## perovskite BaTiO3 with 3 Ca for Ba in 8 formula units, one quasi-random cell, stress-free, space group Pmm2, pseudocubic axes a ≤ b ≤ c
PBEsol on r2SCAN+rVV10 geometries results
remark: this method missed its lab check
optical dielectric constant along the a axis: 6.16
ion-clamped dielectric constant along b: 6.17
optical permittivity ε∞ along c: 5.45

## anatase TiO2 with 1 Pb for Ti and 2 F for O in 8 formula units, lowest arrangement found, stress-free, space group P-42m, the ideal anatase cell's axes a ≤ b
DFT-PBEsol results
remark: the same calculation in PBEsol on the r2SCAN+rVV10 structure missed its lab check
optical dielectric constant along the a axis: 5.87
ion-clamped dielectric constant along b: 5.87
optical permittivity ε∞ along c: 5.83

## TiO₂ (anatase, 8 f.u.) with La on 2 of the Ti sites and 2 H in interstitial positions, lowest arrangement found, stress-free, space group P-1, the ideal anatase cell's axes a ≤ b
DFT (LDA) results
remark: the same calculation in PBEsol on the r2SCAN+rVV10 structure missed its lab check; the anatase cell is partly reconstructed
optical dielectric constant along the a axis: 5.59
ion-clamped dielectric constant along b: 5.18
optical permittivity ε∞ along c: 4.97

## rutile TiO2 with 2 La for Ti and 1 O vacancy in 16 formula units, lowest arrangement found, stress-free, space group P1, the ideal rutile cell's axes a ≤ b
DFT (LDA) results
remark: the same calculation in PBEsol on the r2SCAN+rVV10 structure missed its lab check; the rutile cell is partly reconstructed; the rutile cell can't hold a distortion that may lower it
optical dielectric constant along the a axis: 6.23
ion-clamped dielectric constant along b: 6.22
optical permittivity ε∞ along c: 7.06

## Ca-doped SrTiO₃ perovskite (3 Ca replacing Sr per 8 f.u.), one quasi-random cell, stress-free, space group Pm, pseudocubic axes a ≤ b ≤ c
PBEsol on r2SCAN+rVV10 geometries results
remark: this method missed its lab check
optical dielectric constant along the a axis: 6.24
ion-clamped dielectric constant along b: 6.21
optical permittivity ε∞ along c: 6.06

## anatase TiO2 with 2 In for Ti and 1 W for Ti in 8 formula units, lowest arrangement found, stress-free, space group P1, the ideal anatase cell's axes a ≤ b
DFT (LDA) results
remark: the same calculation in PBEsol on the r2SCAN+rVV10 structure missed its lab check
optical dielectric constant along the a axis: 5.95
ion-clamped dielectric constant along b: 5.72
optical permittivity ε∞ along c: 5.50

## Ba-doped SrTiO₃ perovskite (1 Ba replacing Sr per 4 f.u.), (001) film at -3% biaxial strain, space group Cmm2, pseudocubic axes a ≤ b
DFT-PBEsol results
remark: the same calculation in PBEsol on the r2SCAN+rVV10 structure missed its lab check; for one orientation of the dopants
optical dielectric constant along the a axis: 6.19
ion-clamped dielectric constant along b: 6.12
optical permittivity ε∞ along c: 5.36

## (100)-oriented TiO₂/SnO₂ superlattice in the rutile structure, 2 and 1 cation planes in turn, stress-free, space group Pnn2, the ideal rutile cell's axes
PBEsol on r2SCAN+rVV10 geometries results
remark: this method missed its lab check; the rutile cell can't hold a distortion that may lower it
optical dielectric constant along the a axis: 5.88
ion-clamped dielectric constant along b: 6.03
optical permittivity ε∞ along c: 7.06

## SrTiO₃–SrZrO₃ perovskite superlattice with (001) orientation, 1 and 1 cation planes in turn, stress-free, space group Pc, pseudocubic axes a ≤ b
PBEsol on r2SCAN+rVV10 geometries results
remark: this method missed its lab check
optical dielectric constant along the a axis: 5.12
ion-clamped dielectric constant along b: 5.12
optical permittivity ε∞ along c: 5.29

## rutile TiO₂ supercell (8 formula units) with 1 Al and 1 Ta substituting for Ti atoms, lowest arrangement found, (001) film at 0% biaxial strain, space group Cm, the ideal rutile cell's axes a ≤ b
DFT-PBEsol results
remark: the same calculation in PBEsol on the r2SCAN+rVV10 structure missed its lab check
optical dielectric constant along the a axis: 6.40
ion-clamped dielectric constant along b: 6.40
optical permittivity ε∞ along c: 7.46

## rutile cell of 8 TiO₂ formula units with 1 Ti replaced with Sc and 1 Li inserted interstitially, lowest arrangement found, stress-free, space group P1, the ideal rutile cell's axes a ≤ b
PBEsol on r2SCAN+rVV10 geometries results
remark: this method missed its lab check
optical dielectric constant along the a axis: 6.30
ion-clamped dielectric constant along b: 6.54
optical permittivity ε∞ along c: 7.62

## SrTiO₃ crystallized in a perovskite lattice, (001) film at -0.5% biaxial strain, space group Cm, pseudocubic axes a ≤ b
DFT-PBEsol results
remark: the same calculation in PBEsol on the r2SCAN+rVV10 structure missed its lab check; its symmetry isn't settled
optical dielectric constant along the a axis: 6.24
ion-clamped dielectric constant along b: 6.28
optical permittivity ε∞ along c: 6.13

## (001)-oriented TiO₂/ZrO₂ superlattice in the rutile structure, 3 and 3 cation planes in turn, stress-free, space group Amm2, the ideal rutile cell's axes a ≤ b
DFT-PBEsol results
remark: the same calculation in PBEsol on the r2SCAN+rVV10 structure missed its lab check
optical dielectric constant along the a axis: 5.85
ion-clamped dielectric constant along b: 5.85
optical permittivity ε∞ along c: 6.74

## Gd-substituted SrTiO₃ perovskite (2 Gd replacing Sr, 1 Sr vacancy, 4-f.u. cell), lowest arrangement found, stress-free, space group Pm, pseudocubic axes a ≤ b ≤ c
DFT-PBEsol results
remark: the same calculation in PBEsol on the r2SCAN+rVV10 structure missed its lab check
optical dielectric constant along the a axis: 5.84
ion-clamped dielectric constant along b: 5.89
optical permittivity ε∞ along c: 6.18

## rutile cell of 8 TiO₂ formula units with 2 Ti replaced with Sc and 2 Li inserted interstitially, lowest arrangement found, stress-free, space group C2, the ideal rutile cell's axes a ≤ b
DFT (LDA) results
remark: the same calculation in PBEsol on the r2SCAN+rVV10 structure missed its lab check
optical dielectric constant along the a axis: 5.79
ion-clamped dielectric constant along b: 5.95
optical permittivity ε∞ along c: 6.75

## (K, Ta) co-doped Ruddlesden-Popper Sr₃Ti₂O₇ (1 K on Sr sites and 1 Ta on Ti sites per 2 formula units), lowest arrangement found, stress-free, space group Amm2, the ideal Ruddlesden-Popper cell's axes a ≤ b
PBEsol on r2SCAN+rVV10 geometries results
remark: this method missed its lab check
optical dielectric constant along the a axis: 5.22
ion-clamped dielectric constant along b: 5.22
optical permittivity ε∞ along c: 4.86

## anatase phase of TiO₂, (112) film at +0.5% biaxial strain, space group C2/c, the ideal anatase cell's axes a ≤ b
PBEsol on r2SCAN+rVV10 geometries results
remark: this method missed its lab check
optical dielectric constant along the a axis: 6.88
ion-clamped dielectric constant along b: 6.88
optical permittivity ε∞ along c: 6.30

## Si-doped BaTiO₃ perovskite (1 Si replacing Ti per 8 f.u.), stress-free, space group R3m, pseudocubic axes a ≤ b ≤ c
DFT (LDA) results
remark: the same calculation in PBEsol on the r2SCAN+rVV10 structure missed its lab check; functionals give different space groups
optical dielectric constant along the a axis: 6.18
ion-clamped dielectric constant along b: 6.18
optical permittivity ε∞ along c: 6.18

## Hf-doped SrTiO₃ perovskite (2 Hf replacing Ti per 8 f.u.), one quasi-random cell, stress-free, space group Cmc21, pseudocubic axes a ≤ b ≤ c
DFT (LDA) results
remark: the same calculation in PBEsol on the r2SCAN+rVV10 structure missed its lab check; functionals give different space groups
optical dielectric constant along the a axis: 5.73
ion-clamped dielectric constant along b: 5.73
optical permittivity ε∞ along c: 5.49

## Ga/F co-doped CaTiO₃ perovskite (1 Ga replacing Ti and 1 F replacing O per 8 f.u.), lowest arrangement found, stress-free, space group P1, pseudocubic axes a ≤ b ≤ c
DFT (LDA) results
remark: the same calculation in PBEsol on the r2SCAN+rVV10 structure missed its lab check
optical dielectric constant along the a axis: 5.84
ion-clamped dielectric constant along b: 5.89
optical permittivity ε∞ along c: 5.74

## SrSnO₃ crystallized in a perovskite lattice, (001) film at +1% biaxial strain, space group Pnma, pseudocubic axes a ≤ b
PBEsol on r2SCAN+rVV10 geometries results
remark: this method missed its lab check
optical dielectric constant along the a axis: 4.51
ion-clamped dielectric constant along b: 4.51
optical permittivity ε∞ along c: 4.46

## anatase TiO₂ co-doped with 1 Y on Ti and 1 F on O sites per 8 formula units, lowest arrangement found, stress-free, space group Cm, the ideal anatase cell's axes a ≤ b
PBEsol on r2SCAN+rVV10 geometries results
remark: this method missed its lab check; functionals give different space groups
optical dielectric constant along the a axis: 5.75
ion-clamped dielectric constant along b: 6.25
optical permittivity ε∞ along c: 5.65

## rutile TiO2 with 1 Be for Ti and 1 W for Ti in 8 formula units, lowest arrangement found, stress-free, space group P1, the ideal rutile cell's axes a ≤ b
PBEsol on r2SCAN+rVV10 geometries results
remark: this method missed its lab check; the rutile cell is partly reconstructed
optical dielectric constant along the a axis: 6.36
ion-clamped dielectric constant along b: 6.39
optical permittivity ε∞ along c: 6.79

## perovskite PbTiO3, stress-free, space group P4mm, pseudocubic axes a ≤ b ≤ c
DFT (LDA) results
remark: the same calculation in PBEsol on the r2SCAN+rVV10 structure missed its lab check; functionals give different forms of the perovskite cell
optical dielectric constant along the a axis: 7.66
ion-clamped dielectric constant along b: 7.66
optical permittivity ε∞ along c: 7.11

## perovskite CaTiO3 with 1 Mg for Ti and 2 Ta for Ti in 8 formula units, lowest arrangement found, stress-free, space group P1, pseudocubic axes a ≤ b ≤ c
DFT (LDA) results
remark: the same calculation in PBEsol on the r2SCAN+rVV10 structure missed its lab check
optical dielectric constant along the a axis: 5.58
ion-clamped dielectric constant along b: 5.60
optical permittivity ε∞ along c: 5.46

## Nb-substituted SrHfO₃ perovskite (2 Nb replacing Hf, 1 Sr vacancy, 8-f.u. cell), lowest arrangement found, stress-free, space group P1, pseudocubic axes a ≤ b ≤ c
DFT (LDA) results
remark: the same calculation in PBEsol on the r2SCAN+rVV10 structure missed its lab check
optical dielectric constant along the a axis: 4.70
ion-clamped dielectric constant along b: 4.69
optical permittivity ε∞ along c: 4.75

## perovskite-type SrTiO₃ co-doped on the Sr sublattice with 1 La and 1 Li per 4 formula units, lowest arrangement found, stress-free, space group Cm, pseudocubic axes a ≤ b ≤ c
DFT-PBEsol results
remark: the same calculation in PBEsol on the r2SCAN+rVV10 structure missed its lab check
optical dielectric constant along the a axis: 5.96
ion-clamped dielectric constant along b: 5.79
optical permittivity ε∞ along c: 5.74

## Hf-doped SrTiO₃ perovskite (1 Hf replacing Ti per 4 f.u.), (110) film clamped to the lattice of SrRuO3, space group P1, pseudocubic axes a ≤ b
DFT-PBEsol results
remark: the same calculation in PBEsol on the r2SCAN+rVV10 structure missed its lab check; for one orientation of the dopants
optical dielectric constant along the a axis: 5.57
ion-clamped dielectric constant along b: 5.60
optical permittivity ε∞ along c: 5.59

## TiO₂:Al (rutile, 2 Al_Ti + 1 V_O in 16 f.u.), lowest arrangement found, (110) film strained 50% of the way to the lattice of IrO2, space group Cm, the ideal rutile cell's axes a ≤ b
DFT-PBEsol results
remark: the same calculation in PBEsol on the r2SCAN+rVV10 structure missed its lab check; the rutile cell can't hold a distortion that may lower it; for one orientation of the dopants
optical dielectric constant along the a axis: 6.24
ion-clamped dielectric constant along b: 6.24
optical permittivity ε∞ along c: 7.16

## (100)-oriented TiO₂/SiO₂ superlattice in the rutile structure, 3 and 3 cation planes in turn, stress-free, space group P2/m, the ideal rutile cell's axes
DFT (LDA) results
remark: the same calculation in PBEsol on the r2SCAN+rVV10 structure missed its lab check
optical dielectric constant along the a axis: 5.05
ion-clamped dielectric constant along b: 5.30
optical permittivity ε∞ along c: 6.55

## perovskite-type BaTiO₃ co-doped on the Ti sublattice with 1 Mg and 2 Ta per 8 formula units, lowest arrangement found, stress-free, space group Cm, pseudocubic axes a ≤ b ≤ c
DFT-PBEsol results
remark: the same calculation in PBEsol on the r2SCAN+rVV10 structure missed its lab check
optical dielectric constant along the a axis: 5.51
ion-clamped dielectric constant along b: 5.51
optical permittivity ε∞ along c: 5.51

## (Al + F)-doped rutile TiO₂ (8-f.u. cell, 1 Ti replaced with Al, 1 O replaced with F), lowest arrangement found, (101) film clamped to the lattice of RuO2, space group P1, the ideal rutile cell's axes
DFT-PBEsol results
remark: the same calculation in PBEsol on the r2SCAN+rVV10 structure missed its lab check; for one orientation of the dopants
optical dielectric constant along the a axis: 6.45
ion-clamped dielectric constant along b: 6.27
optical permittivity ε∞ along c: 7.37